| Crystal | Space group | Case | Functional | Remark | Result |
|---|---|---|---|---|---|
| Mn3Co4Si | I4/mmm | (001) surface, ending in 2 Mn over 2 Co | r2SCAN meta-GGA | - | E_vac − EF 3.7 eV |
| CaBiRuO6 | P-31c | (2-1-12) surface, ending in O over half a plane of CaO2 and O, from the bulk band edges | r2SCAN meta-GGA | - | valence band maximum below the vacuum level 6.1 eV |
| Sc0.75Hf0.25Al3 | Pm-3m | randomly substituted solid solution | r2SCAN meta-GGA | - | cell volume per atom 17 Å³ per atom |
| HfSiO4 | I41/amd | Si on Hf's site next to interstitial H | HSE06 hybrid DFT | - | binding energy of the complex (positive = bound) for Fermi level in the middle of the gap 1.10 eV; binding energy of the complex (positive = bound) for neutral defects 2.74 eV |
| CdNi4Nd | F-43m | (311) facet, outermost layer a half layer of Ni, subsurface Nd | r2SCAN meta-GGA | - | E_vac − EF 3.4 eV |
| AlCa3P3 | Pnma | Mg-for-Al substitution | r2SCAN with HSE06 band edges | further charges may be stable | E(0/1−) - E_VBM 0.25 eV; E_CBM - E(0/1−) 1.31 eV |
| Ir2La5O12 | C2/m | (001) facet, outermost layer a half layer of Ir, subsurface 2 O, from the bulk band edges | r2SCAN meta-GGA | - | valence band maximum below the vacuum level 5.3 eV |
| WY6O12 | R-3 | native Y interstitial | r2SCAN with HSE06 band edges | further charges may be stable | number of singly occupied orbitals in the +3 charge state 0.00; number of singly occupied orbitals in the +2 charge state 1; number of singly occupied orbitals in the +1 charge state 0.00 |
| BiInSe3 | R3m | Se on In's site | r2SCAN+rVV10 with HSE06 band edges | - | E(1+/1−) - E_VBM 0.59 eV; E_CBM - E(1+/1−) 0.63 eV |
| HfBa2Te2S2 | I4/mmm | (210) facet, outermost layer HfBa2Te2S2, subsurface HfBa2Te2S2, from the bulk band edges | r2SCAN+rVV10 | - | valence band maximum below the vacuum level 4.8 eV |
| IrRu7O16 | Immm | neutral Ir-site vacancy, Ir-rich | r2SCAN meta-GGA | - | defect formation enthalpy ΔHf 3.0 eV |
| Sc2Te1.125Se1.875 | Fddd | randomly substituted solid solution | HSE06 hybrid DFT | - | theoretical band gap with SOC 0.76 eV; theoretical minimum vertical gap between the valence and conduction bands 0.98 eV; theoretical bowing constant of the band gap 0.46 eV; optical bowing coefficient including spin–orbit interaction 0.52 eV |
| MgCu2SiS4 | Pmn2_1 | P-for-Si substitution | r2SCAN with HSE06 band edges | - | zero-phonon line energy E_ZPL for capture of a hole by the defect with charge 0 1.70 eV; relaxation energy for hole capture in charge state 0 0.46 eV; average phonon energy for hole capture in charge state 0 35 meV; lower bound to the Huang-Rhys S factor for hole capture at a centre in charge state 0 13.2; ΔEb (classical, nonradiative hole capture, q = 0) 0.83 eV; emission peak energy for radiative hole capture in charge state 0 1.24 eV |
| Mg3TeSe2 | Cc | Br on Se's site, site 4a at 0.39 0.25 0.63 | r2SCAN+rVV10 with HSE06 band edges | - | E(1+/0) - E_VBM 3.18 eV; E_CBM - E(1+/0) 0.06 eV |
| Cu2La2O5 | Pbam | (010) facet, outermost layer O, subsurface La | r2SCAN meta-GGA | - | displacement of surface oxygen atoms away from the middle of the slab -0.11 Å |
| Ag2InAlTe4 | I-4 | Ag on In's site, in the growth that favours it most | r2SCAN+rVV10 with HSE06 band edges | further charges may be stable | formation energy with the Fermi level at midgap 0.57 eV |
| SnGe2As3 | C2/m | - | r2SCAN+rVV10 | - | first-neighbor distance r(Ge–As) 2.46 Å; nearest-neighbour Ge–Ge distance 2.46 Å; first-neighbor distance r(Sn–As) 2.61 Å |
| UTe2Cl2 | C2/m | - | r2SCAN+rVV10 | - | interlayer d-spacing of the bulk 6.64 Å; shortest interlayer contact 3.34 Å |
| ordered Cd0.5Zn0.5S | P-4m2 | Zn on the Cd site, in the growth that favours it most | r2SCAN with HSE06 band edges | - | formation energy with the Fermi level at midgap 0.00 eV |
| ordered Ga0.25Al0.75As | P-43m | Ga-site vacancy | r2SCAN with HSE06 band edges | - | E(0/1−) - E_VBM 0.57 eV; E_CBM - E(0/1−) 1.33 eV; E(1−/2−) - E_VBM 0.95 eV; E_CBM - E(1−/2−) 0.95 eV; E(2−/3−) - E_VBM 1.23 eV; E_CBM - E(2−/3−) 0.67 eV |
| Ni2CuAgF8 | Cmmm | (110) facet, outermost layer a half layer of AgCu, subsurface 2 F | r2SCAN meta-GGA | - | mean of the two principal surface stresses (tension positive) -0.3 N/m |
| SnZnLi2Se4 | Pc | Cr-for-Sn substitution, in the growth that favours it most | r2SCAN with HSE06 band edges | - | formation energy with the Fermi level at midgap 1.26 eV |
| B20 BeAu | - | (100) facet, outermost layer BeAu, subsurface BeAu | r2SCAN meta-GGA | - | E_vac − EF 4.8 eV |
| YSrBS4 | P2_1/m | (010) facet, outermost layer S, subsurface SrYBS2, from the bulk band edges | r2SCAN meta-GGA | - | electron affinity χ 3.7 eV |
| Pt3CaO6 | Cmmm | Cl-for-O substitution, site 8p at 0.21 0.37 0, in the growth that favours it most | r2SCAN with HSE06 band edges | further charges may be stable | formation energy (charge +1, Fermi level at VBM) 2.64 eV |
| Zn3TeSe2 | Cc | (33-1) facet, outermost layer Zn2TeSe2, subsurface Zn, from the bulk band edges | r2SCAN+rVV10 | - | valence band maximum below the vacuum level 5.7 eV |
| Ca(SCN)2 (calcium thiocyanate) | C2/c | native N interstitial | HSE06 hybrid DFT | - | E(1+/0) - E_VBM 1.43 eV; E_CBM - E(1+/0) 3.16 eV; E(0/1−) - E_VBM 2.34 eV; E_CBM - E(0/1−) 2.26 eV; E(1−/2−) - E_VBM 2.68 eV; E_CBM - E(1−/2−) 1.91 eV |
| ordered Hg0.25Cd0.75Te | P-43m | interstitial H atom | DD-RSH-CAM | further charges may be stable | E(1+/1−) - E_VBM 1.35 eV; E_CBM - E(1+/1−) 0.09 eV |
| CrPdSbO6 | P4_2nm | (110) facet, outermost layer 3 O, subsurface Pd2Cr2Sb2O6, from the bulk band edges | r2SCAN+U | - | electron affinity χ 6.2 eV |
| GaN | - | Al migration by the vacancy mechanism, wurtzite, on Ga's site, paired with a vacancy of Ga, charge -3 | CCSD(T) embedded in RPA+ | this method missed its lab check | activation energy for migration in the (0 0 1) plane 2.19 eV |
| TaLaBa2O6 | C2/m | (11-1) facet, outermost layer O, subsurface 2 Ba, from the bulk band edges | r2SCAN meta-GGA | - | electron affinity χ -0.1 eV |
| Gd0.5Y0.5TaO4 | C2/c | randomly substituted solid solution | r2SCAN meta-GGA | - | formation enthalpy -3.5 eV per atom |